Calculated properties

Task: estimate the non-SCC DFTB (tight binding) result for B1 SiC.
Answer: energy relative to the R3m structure 894.8 meV/atom